Simulation summary

Au3NbTe4 in P-43m was studied in DFT-LDA, where its directionally averaged hole effective mass (harmonic mean) equals 0.296 m_0. BaCa2ZnO4 in Cmmm was studied in DFT (r2SCAN), where its directionally averaged hole effective mass (harmonic mean) equals 0.867 m_0 and its maximum zone-centre phonon frequency ω_max of the modelled cell equals 493.6 1/cm. KRhTe2 in P-3m1 was studied in DFT (r2SCAN), where its directionally averaged hole effective mass (harmonic mean) equals 0.651 m_0. Within r2SCAN+D3(BJ)-ATM+SOC, Li4AuI2Cl in P2/m (remark: doubtful) is found to have a directionally averaged hole effective mass (harmonic mean) of 0.559 m_0. Sr2CdH6 in Fm-3m was studied in DFT (r2SCAN), where its directionally averaged hole effective mass (harmonic mean) equals 0.316 m_0. Within rVV10, Sr2Ca2IBr7 in Cm is found to have a directionally averaged hole effective mass (harmonic mean) of 0.981 m_0, a Hill-averaged shear modulus G_H of 7.65 GPa, a VRH-averaged elastic modulus E of 19.73 GPa, a maximum zone-centre phonon frequency ω_max of the modelled cell of 210.6 1/cm, an energy of mixing ΔE_mix (reference states: SrCaI4 and SrCaBr4, both in space group P2/m) of 3.971 meV atom⁻¹ and a Voigt-Reuss-Hill Poisson ratio ν_VRH of 0.289. TiSnPtS6 in P3m1 was studied in mBEEF, where its directionally averaged hole effective mass (harmonic mean) equals 1.715 m_0. BaGaAlSe4 in P4/nbm was studied in optB88-vdW (remark: doubtful), where its directionally averaged hole effective mass (harmonic mean) equals 0.620 m_0. Within hybrid DFT (HSE06), Pb6SSe3Te2 in C2/m (remark: doubtful) is found to have a directionally averaged hole effective mass (harmonic mean) of 0.144 m_0. Within DFT (PBEsol), SrPtWO6 in P312 is found to have a directionally averaged hole effective mass (harmonic mean) of 1.567 m_0, a Hill-averaged shear modulus G_H of 38.72 GPa, a VRH-averaged elastic modulus E of 103.0 GPa, a stiffness matrix element C11 of 193.8 GPa and a stiffness matrix element C12 of 108.4 GPa. Within TM, BeZn2CdTe4 in P-42m is found to have a directionally averaged hole effective mass (harmonic mean) of 0.258 m_0. MgZn2As2 in P-3m1 was studied in DFT (r2SCAN), where its directionally averaged hole effective mass (harmonic mean) equals 0.229 m_0.